Computed values

With rev-vdW-DF2//r²SCAN+rVV10, we obtain for the reaction O-Hf(OMe)3* + H2O → O-Hf(OH)(OMe)2* + MeOH (co-reactant's ligand exchange; following O-H* + Hf(OMe)4 → O-Hf(OMe)3* + MeOH; the grafted Hf is bonded to one O and one OH of the surface) on α-cristobalite SiO2(101) with 4.9 single silanols per nm² (1.63 nm² cell) (remark: r2SCAN+rVV10 missed its lab check on barriers) an activation barrier (from the adsorbed state) of 0.32 eV, a transition-state energy (relative to the separated reactants) of -0.50 eV, a reverse barrier (from the adsorbed products) of 0.19 eV and an overall barrier (largest rise from any state to a later one, desorption included) of 0.85 eV.
With HSE06-D3(BJ)//r²SCAN+rVV10, we obtain for the reaction H2O(g) → OH* + H* (dissociative adsorption) at two bonded surface atoms (bare Si and bare Si) on H-terminated Si(110) except at the reaction site (A = 1.25 nm² per surface cell) (remark: r2SCAN+rVV10 missed its lab check on barriers) an activation barrier (from the adsorbed state) of 0.62 eV, a transition-state energy (relative to the separated reactants) of -0.27 eV and a reverse barrier of 2.45 eV.
Calculations on the reaction O-[C5H13O2Si]* + Hf(OtBu)4 → O-Hf(OtBu)3* + [C5H13O2Si]OtBu* (Hf(OtBu)4 = tetrakis(tert-butoxo)hafnium) at a full inhibitor layer of trimethoxy(propyl)silane (bound by Si(nPr)(OMe)3 + H* → SiC5H13O2* + CH4O; 2.5 per nm²) on OH-terminated amorphous HfO2 (6.7 OH nm⁻²) (A = 1.19 nm² per cell) with optB88-vdW//r²SCAN+rVV10 (remark: not checked against measurements; a higher saddle may lie on the way; an unconfirmed saddle; crowded by its periodic images; one patch of a glass that a learned potential made) yield an activation barrier (from the adsorbed state) of 3.19 eV.
Calculations on the reaction O-H* + SiMe3(NMe2) → O-SiMe3* + HNMe2 (SiMe3(NMe2) = (dimethylamino)trimethylsilane) on hydroxylated wurtzite ZnO(0001), with 5.6 bridging OH per nm² (1.08 nm² cell) with rev-vdW-DF2//r²SCAN+rVV10 (remark: r2SCAN+rVV10 missed its lab check on barriers; a lower path may exist; includes a rearrangement of the surface; the polar slab has an unscreened field) yield an activation barrier (from the adsorbed state) of 0.80 eV.
Calculations on the reaction Sb (adatom) + As (top layer) → Sb (top layer) + As (adatom) (an adatom's exchange into the top layer) on clean Si(001)-2x1, As top layer (A = 2.36 nm² per surface cell) with r²SCAN+rVV10 (remark: not checked against measurements; a lower path may exist) yield an activation barrier of 1.58 eV and a reverse barrier of 0.32 eV.
With RPBE//r²SCAN+rVV10, we obtain for the etch step (*N)2(*NH)SiH + HF(g) + H2O(g) → (*N)2(*NH)SiF + H2(g) + H2O(g) (HF replacing H, with H2O as the proton's relay) on β-Si3N4(0001) slab capped with 6.0 NH2/nm² and 6.0 NH/nm² (simulation cell of 1.50 nm²) (remark: r2SCAN+rVV10 missed its lab check on barriers; a higher saddle may lie on the way) an activation barrier (from the adsorbed state) of 1.97 eV, a transition-state energy (relative to the separated reactants) of 1.39 eV and a reverse barrier (from the adsorbed products) of 2.82 eV.
Calculations on the reaction GeH2(g) + Cl* → GeH2Cl* (insertion in a surface bond) at a surface Ge atom on Cl-terminated Ge(001)-(2×1) (A = 2.56 nm² per surface cell) with ωB97M-V//r²SCAN+rVV10 (remark: not checked against measurements; a barrierless path may exist; a lower path may exist) yield an activation barrier (from the adsorbed state) of 0.03 eV, a transition-state energy (relative to the separated reactants) of -0.48 eV, a reverse barrier of 1.70 eV and an overall barrier (largest rise from any state to a later one) of 0.06 eV.
Calculations on the reaction H* + H* → H2(g) (recombinative desorption) at two bonded surface atoms (Si-H and C-H) on H-covered 4H-SiC(11-20) (1.07 nm² cell) with r²SCAN+rVV10 (remark: this method missed its lab check on barriers) yield an activation barrier of 3.48 eV and a reverse barrier (from the adsorbed products) of 0.51 eV.
With HSE06-D3(BJ)//r²SCAN+rVV10, we obtain for the ligand transfer F* + Si(CH3)3(NMe2) → NMe2* + SiF(CH3)3, which hands NMe2 to a top In atom (originally bonded to 3 O and 3 F) on fluorinated (111) surface of cubic bixbyite In2O3, 3.4 F atoms/nm² (surface area of 1.78 nm² per cell) (remark: r2SCAN+rVV10 missed its lab check on barriers; a higher saddle may lie on the way; the barrier may be largely the molecule's release from another site) an activation barrier (from the adsorbed state) of 1.76 eV, a transition-state energy (relative to the separated reactants) of 0.75 eV and a reverse barrier (from the adsorbed products) of 0.63 eV.
Calculations on the reaction MoCl5 → MoCl4* + Cl* at a full inhibitor layer of butanal (bound by butanal → C4H7O* + ½ H2; 5.6 per nm²), less one molecule per cell, on bare TiN(100) (1.78 nm² cell) with optB88-vdW//r²SCAN+rVV10 (remark: not checked against measurements; from a constrained structure, not a true saddle; its electronic state is in doubt; the adsorbed precursor is ionized, so this holds only at about one per cell) yield an activation barrier (from the adsorbed state) of 0.54 eV.
With HSE06-D3(BJ)//r²SCAN+rVV10, we obtain for the reaction C5H13O3Si* + H* → C5H14O3Si at a full inhibitor layer of trimethoxy(propyl)silane (bound by Si(nPr)(OMe)3 + H* → SiC5H13O2* + CH4O; 2.0 per nm²) on OH-terminated amorphous TiO2 (4.1 OH nm⁻²) (A = 1.46 nm² per cell) (remark: r2SCAN+rVV10 missed its lab check on layers' densities and losses; one patch of a glass that a learned potential made) an activation barrier of 0.91 eV, a reaction energy (to the adsorbed products) of 0.87 eV, a reaction energy (to the separated products) of 2.73 eV and a desorption energy of the gaseous product of 1.86 eV.
With ωB97M-V//r²SCAN+rVV10, we obtain for the ligand transfer F* + Zn(CH3)2 → CH3* + ZnF(CH3), which hands CH3 to a top Al atom (originally bonded to 3 O and 3 F) on fluorinated (0001)-oriented alpha-phase Al2O3, fluorine areal density 15.3×10¹⁴ cm⁻² (surface area of 1.37 nm² per cell) (remark: r2SCAN+rVV10 missed its lab check on barriers; a surface atom is also pulled from its site) an activation barrier (from the adsorbed state) of 1.75 eV, a transition-state energy (relative to the separated reactants) of 1.45 eV and a reverse barrier (from the adsorbed products) of 0.39 eV.
With HSE06-D3(BJ)//r²SCAN+rVV10, we obtain for the ligand transfer F* + HCl → Cl* + HF, which hands Cl to a top Ga atom (originally bonded to 5 F) on GaF3(01-12) at its fivefold site (2.01 nm² cell) (remark: r2SCAN+rVV10 missed its lab check on barriers; a higher saddle may lie on the way; no saddle was found; the ligand ends on another atom) an activation barrier (from the start of the path) of 0.74 eV.
Calculations on the reaction H* + H* → H2(g) (recombinative desorption) at neighbouring atoms of two dimers in one row (Ge-H and Ge-H) on Si(001)-(2×1) with no spectator adsorbates around the reaction site (A = 2.36 nm² per surface cell) with r²SCAN+rVV10 (remark: this method missed its lab check on barriers; a state with two lone dangling bonds may have a lower, spin-polarized form) yield an activation barrier of 1.64 eV and a reverse barrier (from the adsorbed products) of 0.49 eV.
With optB88-vdW//r²SCAN+rVV10, we obtain for the reaction O-H* + RuO4 → O-RuO3(OH)* on Ru(0001) surface covered by disordered RuO2 with 3.8 OH/nm² (Ru native-oxide model) (A = 1.57 nm² per cell) (remark: r2SCAN+rVV10 missed its lab check on barriers; a structure isn't fully relaxed; includes a rearrangement of the surface; its electronic state is in doubt; one patch of a glass that a learned potential made) an activation barrier (from the adsorbed state) of 0.72 eV.
With optB88-vdW//r²SCAN+rVV10, we obtain for the reaction RuCp2 → C10H9Ru* + H* (by C-H scission; RuCp2 = bis(cyclopentadienyl)ruthenium) on clean platinum (111) surface (A = 1.07 nm² per cell) (remark: r2SCAN+rVV10 missed its lab check on barriers; a higher saddle may lie on the way; crowded by its periodic images; its electronic state is in doubt; the adsorbed molecule has a nearly broken bond) an activation barrier (from the adsorbed state) of 1.04 eV.